r2SCAN gives hcp Ru Σ7 (0001) twist grain boundary containing N (most stable interstitial site, solute coverage of 1 atom per 1.33 nm²) (remark: this method missed its lab check) a solute binding energy relative to an interstitial site in bulk Ru, negative if bound of -1.51 eV.

PBEsol gives C at the coincidence interface of Ru(0001) with N-terminated WC-type TaN(0001) (one solute atom per 1.01 nm², matched at 16:13 surface cells, rotated by 13.9°, TaN strained by 2.2% and 2.2%) (remark: not checked against measurements; an idealized interface, with no sites tried inside the TaN) a solute trapping energy at the most stable trap site relative to an interstitial site in bulk Ru, negative if trapped of -0.60 eV.

r2SCAN predicts that B at the Ru(0001)/TiN(111) coincidence interface with Ti-terminated TiN (area per solute 1.01 nm², supercell with 16:13 surface cells, rotation angle 13.9°, in-plane strains in TiN of 0.3% and 0.3%) (remark: not checked against measurements; an idealized interface, with no sites tried inside the TiN) has a solute trapping energy at the most stable trap site relative to an interstitial site in bulk Ru, negative if trapped of -1.11 eV.